Computed values

formula  symmetry  system  method  remark  result  observed
0.5-µm-thick AlGa2InAs3P layer doped at 1 × 10¹⁵ cm⁻³  -  -  GGA-PBEsol  -  energy relative to the constituent binaries 36.8 meV atom⁻¹  -
TlZrTe2  R3m, no. 160  no spin  r²SCAN+rVV10  -  calculated band-gap energy 0.00 eV  -
NaTaO3  R-3, no. 148  -  HSE  -  calculated band-gap energy 6.34 eV  NaTaO3 (orthorhombic, Pnma): band gap 4.1 eV (direct)
GaP grown in a hydrogen ambient (10^−2 bar, 700 °C, anion share 0.2) with Zn at a doping level of 10^18.5 cm⁻³ and given a post-growth anneal at 500 °C  -  -  VASP (PBEsol with hybrid band edges)  -  log10 of the hole concentration in cm⁻³ 18.22; acceptor ionization energy EA 0.0451 eV; log₁₀ of the solute saturation concentration in cm⁻³ 18.41; dopant chemical potential relative to saturation 0.0199 eV  -
Si(HPO3)2  P-3, no. 147  -  r²SCAN+rVV10  -  heat of formation -2.04 eV/atom  -
As-doped ZnTe (10^20.2 cm⁻³) grown at 1000 °C with an anion share of 0.25  -  -  VASP (PBEsol)  -  log10 of the hole concentration in cm⁻³ 20.20; common logarithm of the compensating charge per cubic centimetre 16.02; log₁₀ of the solute saturation concentration in cm⁻³ 20.46; dopant chemical potential relative to saturation -0.163 eV  -
InSe with 20% GaSe, doped with 10^16.6 cm⁻³ Cd, grown at 500 °C with anion share 1  -  -  VASP (PBEsol with hybrid band edges)  -  log10 of the hole concentration in cm⁻³ 15.67; dopant chemical potential relative to saturation -0.0567 eV  -
TiN on 9 monolayers of AlN on −1.5%-strained GaN with indium in atomic plane 2 of the channel  -  -  Ours   (PBE)  planes in order from the GaN  two-dimensional carrier density n2D 20.1 10¹²/cm²; average potential barrier height 1.87 eV; minimum nitride-plane buckling 0.60 Å; depth of the 2DEG in the channel 3.79 Å; subband energy separation 0.964 eV  -